Calculated properties

Calculations on ScOBr (C2/m) with r2SCAN+D3(BJ) (remark: doubtful) yield a directionally averaged hole effective mass (harmonic mean) of 1.319 m₀.

Calculations on RhPt₅ intermetallic (Cmmm) with mBEEF (remark: doubtful: it includes the strain energy of another functional's geometry) yield a formation energy per atom of 0.0 eV atom⁻¹.

Calculations on Co₇Ga intermetallic (I4/mmm) with rMS-RPBEl yield a net spin moment of 1.4 μB per atom.

With PET-OMAD-S (machine-learned potential), we obtain for SiSn (P63mc) (+3% biaxial strain in the (0001) plane, other dimensions held) (remark: without LO-TO splitting) a maximum zone-center phonon frequency (no LO-TO splitting) of 315 1/cm.

Calculations on NpB₂Si (R3̄m) with LDA yield a computed VBM–CBM gap of 0.0 eV.

Calculations on C₇H₇IN₂O (P1̄) (external pressure of 2 GPa) with HSE06+D3 yield a cell parameter a of 5.482 Å, a b of 7.300 Å, a lattice constant c of 9.351 Å, a crystal density of 2.367 g/cm3, an average nearest-neighbor distance of 1.171 Å and a mean first-shell distance ⟨R⟩ for the O site of 1.255 Å.

With PET-OMat-S (machine-learned potential), we obtain for ZrNiGe2 (P4/nmm) a shear modulus (VRH average) of 62.09 GPa, an aggregate Young's modulus Y (VRH) of 157.9 GPa, a stiffness matrix element C11 of 179.9 GPa, a stiffness matrix element C12 of 71.82 GPa, a stiffness matrix element C13 of 92.00 GPa and a stiffness matrix element C33 of 163.8 GPa.

With MS-B86bl, we obtain for magnesium lanthanum iron oxide (MgLa₂FeO₆) (C2/m) (external pressure of 4 GPa) a net spin moment of 0.2 μB per atom.

With r²SCAN, we obtain for SnGeSi₂N₄ (I4̄) a crystal density of 4.969 g/cm3, an average nearest-neighbor distance of 1.924 Å, a cell parameter a of 5.135 Å, a lattice constant c of 7.693 Å and an average distance from the Sn site to its 4 nearest neighbors of 2.507 Å.

Calculations on AuNiPd₂ intermetallic (P3m1) with GGA-PBEsol yield a cell volume per atom of 14 Å^3/atom.

Calculations on rutile VO2 (P42/mnm) (+1.2% shear strain between [110] and [001]) with r²SCAN yield a density of states within about 0.2 eV of the Fermi energy of 0.458 states/eV per atom, an electron spin polarization in an energy window around EF of 100 %, a largest on-site spin moment of 1.118 μ_B, a strain energy of 0.571 meV per atom and a shear stress component of 1.559 GPa.

Calculations on Hf₅Mn₄Ru intermetallic (P4/mmm) with N12 yield a net spin moment of 0.2 μB per atom.

With SevenNet-l3i5 (machine-learned potential), we obtain for zinc scandium oxide (ZnSc₂O) (R3̄m) (remark: doubtful: it relaxed to a cell whose proportions differ from the given one's by over 8%) a lowest optical phonon frequency at Γ (imaginary shown as negative) of 113.8 1/cm.

Calculations on Sc₃Hf₂NbIr₆ intermetallic (Cmmm) with r²SCAN yield a density of states within about 0.4 eV of the Fermi energy of 0.621 states/eV per atom.

Calculations on Zr₃S₄SeTe (P3m1) with r2SCAN-L yield a density of states within about 0.2 eV of the Fermi energy of 0.212 states/eV per atom.

With rev-vdW-DF2, we obtain for Nb₂Pd intermetallic (Fmmm) a bulk modulus K of 192 GPa.

Calculations on P (R3̄m) with MN12-SX yield an electron effective mass m* of 0.45 m₀. Experimentally, P (black phosphorus, Cmce) has an electron mass of 0.291 m_e (single crystal, cyclotron mass, field perpendicular to ac plane, 1.3-3.2 meV, cyclotron resonance).

With MS2, we obtain for cobalt platinum nickel silicide (CoPtNi₂Si₄) (Pm) (under uniaxial strain of +2% in the [100] direction, other dimensions fixed) a density of states within about 0.2 eV of the Fermi energy of 0.265 states/eV per atom.

Calculations on FeCo₅Ga₂ intermetallic (I4/mmm) with LDA yield a computed VBM–CBM gap of 0.0 eV.

With SevenNet-0 (machine-learned potential), we obtain for Pd₂Cu₇Sn₃ intermetallic (P3m1) (remark: without LO-TO splitting) a maximum zone-center phonon frequency (no LO-TO splitting) of 174 1/cm.

Calculations on Ga2Zn2O5 (P-3m1) with HSE yield a computed VBM–CBM gap of 3.4 eV.

With PET-OMat-S (machine-learned potential), we obtain for FeGa intermetallic (Pm3̄m) a bulk modulus K of 165 GPa.

With PET-OMat-S (machine-learned potential), we obtain for InZrN2 (P4/mmm) (remark: without LO-TO splitting) a maximum zone-center phonon frequency (no LO-TO splitting) of 413 1/cm.

Calculations on K2NiF4-type Sr₂TiO₄ (+1% (001) biaxial strain) with vdW-DF-cx (remark: doubtful: the differences between the cells may be largely numerical noise or rounding) yield an electron effective mass m* of 0.61 m₀.

Calculations on CuCo₂Al₃ intermetallic (I4/mmm) (shear strain of +4.5% between the [100] and [001] directions) with HSE yield a density of states within about 0.4 eV of the Fermi energy of 0.307 states/eV per atom, a strain energy of 10.04 meV per atom and a shear stress component of 6.106 GPa.

Calculations on TiZnPb₂ intermetallic (P4/mmm) with TM (remark: doubtful) yield an average electron speed at the Fermi level of 4.875 10⁵ m/s.

Calculations on MnCuGa2 (P4/mmm) with WC yield a net spin moment of 0.6 μB per atom.

With GGA-PBEsol, we obtain for TiNb₂ intermetallic (Cmcm) (+1% (100) biaxial strain) a density of states within about 0.2 eV of the Fermi energy of 1.579 states/eV per atom, a strain energy of 2.139 meV per atom and a mean in-plane stress (negative in compression) of 1.776 GPa.

Calculations on TlInSn2Bi2 (Cm) with GGA-PBEsol (remark: doubtful) yield a density of states within about 0.4 eV of the Fermi energy of 0.482 states/eV per atom.

With PET-OMat-S (machine-learned potential), we obtain for Ba₅In intermetallic (P4/mmm) (remark: without LO-TO splitting) a maximum zone-center phonon frequency (no LO-TO splitting) of 88 1/cm.

Calculations on VW intermetallic (R3̄m) with GGA-PBEsol yield a density of states within about 0.2 eV of the Fermi energy of 1.070 states/eV per atom, an average electron speed at the Fermi level of 4.710 10⁵ m/s and a ΔE relative to Cmmm of 383.7 meV per atom.

With LDA, we obtain for a 2D sheet of niobium molybdenum telluride (NbMoTe₄) a density of states within about 0.2 eV of the Fermi energy of 0.789 states/eV per atom.